Computed values

At the LAK level, ordered Sn<sub>0.75</sub>Si<sub>0.25</sub> (space group I-42d) (remark: doubtful: the k-mesh, or the interpolation on it, may be too coarse) shows a density of states within about 0.2 eV of the Fermi level of 0.467 states/eV per atom.
At the revTPSS level, Hf<sub>2</sub>NiPtSi<sub>4</sub> (space group Pm) (biaxially strained by +0.75% in the (001) plane) shows a density of states within about 0.2 eV of the Fermi level of 0.287 states/eV per atom.
According to DFT-r2SCAN, Mg3La4Ge (space group P4/mmm) (+1.5% biaxial strain in the (110) plane) has a density of states within about 0.2 eV of the Fermi level of 0.950 states/eV per atom, an energy relative to the unstrained cell of 3.313 meV/atom and a mean in-plane stress, positive in tension of 1.170 GPa.
According to r²SCAN-L, AlScSi<sub>2</sub> (space group P-3m1) has a density of states within about 0.2 eV of the Fermi level of 0.256 states/eV per atom.
According to DFT-HSE06, Ti3MoGa2 (space group Cmmm) has a density of states within about 0.2 eV of the Fermi level of 0.235 states/eV per atom, a shear modulus (Hill average) of 76.55 GPa, a Young's modulus (Hill average) of 197.0 GPa, a Poisson's ratio (Hill average) of 0.287, a longitudinal speed of sound in a polycrystal of 6.154 km/s and a transverse speed of sound in a polycrystal of 3.365 km/s.
According to r²SCAN+SOC, Al<sub>4</sub>W<sub>5</sub> (space group I4/mmm) has a density of states within about 0.2 eV of the Fermi level of 0.552 states/eV per atom.
According to DFT-HSE06, C<sub>4</sub>TaTi<sub>2</sub>V<sub>3</sub> (space group P-3m1) (under an applied pressure of 8 GPa) has a density of states within about 0.2 eV of the Fermi level of 0.302 states/eV per atom, a spin polarisation near the Fermi level of 13.71 % and a largest spin moment on one atom of 0.922 μB.
At the DFT-r2SCAN level, Co₂PtNiN (space group P4/mmm) (at p = 10 GPa) shows a density of states within about 0.2 eV of the Fermi level of 0.898 states/eV per atom, a spin polarisation near the Fermi level of -77.13 %, a shear modulus (Hill average) of 104.4 GPa, a Young's modulus (Hill average) of 278.4 GPa, an elastic constant C11 of 468.8 GPa and an elastic constant C12 of 205.6 GPa.
At the vdW-DF3-opt1 level, eta-AuSn<sub>4</sub> (space group Ccce) (sheared by +1.5% between the [010] and [001] axes) shows a density of states within about 0.2 eV of the Fermi level of 0.449 states/eV per atom.
At the HISS level, Pd4Ag3Sn2 (space group C2/m) (on the lattice of Pd4Cu3Sn2) (remark: doubtful) shows a density of states within about 0.2 eV of the Fermi level of 0.192 states/eV per atom.
According to rev-vdW-DF2, 2H-NbS2 (space group P63/mmc) (+1.5% uniaxial strain along [1-100]) has a density of states within about 0.2 eV of the Fermi level of 0.918 states/eV per atom, an energy relative to the unstrained cell of 1.982 meV/atom and a uniaxial stress, positive in tension of 2.359 GPa.
According to DFT (LDA), ReMo₂S₄Se₂ (space group Cm) (biaxial ε∥ = +1.5%, (001) plane) (remark: doubtful: the average over energy may be far from the value at the Fermi level itself, and can even change the other way) has a density of states within about 0.2 eV of the Fermi level of 0.584 states/eV per atom.
At the DFT-HSE06 level, CuF<sub>4</sub>Pt (space group Immm) (+1.5% uniaxial deformation along [100]) shows a density of states within about 0.2 eV of the Fermi level of 0.142 states/eV per atom and a spin polarisation near the Fermi level of -64.63 %.
At the MN15-L level, HfNbSe<sub>6</sub>Sr<sub>2</sub> (space group P4/mmm) shows a density of states within about 0.2 eV of the Fermi level of 0.276 states/eV per atom.
At the rVV10 level, S<sub>2</sub>Se<sub>4</sub>TaTi<sub>2</sub> (space group Cm) (biaxially strained by -1% in the (001) plane) shows a density of states within about 0.2 eV of the Fermi level of 0.462 states/eV per atom, an energy relative to the unstrained cell of 1.804 meV/atom and a mean in-plane stress, positive in tension of -1.379 GPa.
According to revTPSS, Ge<sub>4</sub>TiYZr<sub>4</sub> (space group P4/m) has a density of states within about 0.2 eV of the Fermi level of 0.938 states/eV per atom.